DFT results

Task: estimate the HSE result for tetragonal Rh$_{5}$Ta$_{4}$ (I4/mmm, #139).
Answer: calculated VBM–CBM gap 0.00 eV